Simulation summary

| Crystal | Space group | System | Method | Result |
|---|---|---|---|---|
| Pb3ZnSeTe3 | Pm | - | HSE06 | mean atomic volume 35.5 Å3/atom |
| Y6Zn3AlGa2 intermetallic | Immm | uniaxial strain ∥ [001]: +1.2% | r2SCAN | density of electronic states g(E) within roughly 0.4 eV on either side of the Fermi level 0.563 states/eV per atom; strain energy per atom 1.123 meV atom⁻¹; longitudinal stress in uniaxial tension (+) or compression (−) 1.324 GPa |